Simulation summary

With PBE0-D3(BJ)//ωB97X-D3(BJ), we obtain for the gas-phase ligand exchange NbF5 + SiCl4 → NbClF4 + SiCl3F (remark: not checked against measurements) an enthalpy of activation at 298 K (singlet pathway, from separated reactants) of 63.7 kJ/mol. With PW6B95-D3(BJ)//ωB97X-D3(BJ), we obtain for the gas-phase reaction HfCpCl3 + SiH(NH2)3 → HfHCpCl2 + SiCl(NH2)3 (second reactant: a molecular model of a hydride on nitride; surface modeled: silicon nitride) (remark: not checked against measurements; the saddle lies below the separated products; another of the model's groups binds in the highest saddle, which may lie too low) an enthalpy of activation at 298 K (singlet pathway, from separated reactants) of 1.8 kJ/mol. Calculations on the ZrCl3 + CH3Cl abstraction channel of the gas-phase ZrCl4 + CH3 reaction with ωB97M-V//ωB97X-D3(BJ) (remark: this method missed its lab check on activation energies; the saddle lies below the separated products) yield an enthalpy of activation at 298 K (doublet pathway, from separated reactants) of 96.1 kJ/mol. With r2SCAN-D4//ωB97X-D3(BJ), we obtain for the gas-phase reaction MoCp2 + Si(NH2)4 → MoH(NHSi(NH2)3)Cp2 (second reactant: a molecular model of an amino group; surface modeled: silicon nitride) (remark: not checked against measurements) an enthalpy of activation at 298 K (singlet pathway, from separated reactants) of 41.6 kJ/mol. Calculations on the gas-phase reaction cyclo[CH2CH2CH2CHCH] → CpH + H2 with RPBE//PBE0-D3(BJ) (remark: the same calculation in ωB97M-V missed its lab check on main-group barriers) yield an activation enthalpy at 298 K (one step) of 214.5 kJ/mol. With r2SCAN-D4//ωB97X-D3(BJ), we obtain for the gas-phase abstraction CuCl + SiH3 → Cu + SiH3Cl (remark: the same calculation in ωB97M-V missed its lab check on activation energies; the saddle lies below the separated products) an enthalpy of activation at 298 K (doublet pathway, from separated reactants) of -92.1 kJ/mol. Calculations on the gas-phase reaction Al(CH3CH(CH2)CH3)2(CH3O) → Al(CH3CH(CH2)CH3)(CH3O)(CH3) + CH3CHCH2 with optB88-vdW//PBE0-D3(BJ) (remark: the same calculation in ωB97M-V missed its lab check on main-group barriers) yield an activation enthalpy at 298 K (one step) of 138.0 kJ/mol. With ωB97M-V//ωB97X-D3(BJ), we obtain for the gas-phase reaction CH3C(O)OH + SiH(OSiH3)3 → H2 + Si(OSiH3)3(OC(O)(CH3)) (second reactant: a molecular model of a hydride; surface modeled: silica) (remark: not checked against measurements) an enthalpy of activation at 298 K (singlet pathway, from separated reactants) of 76.0 kJ/mol.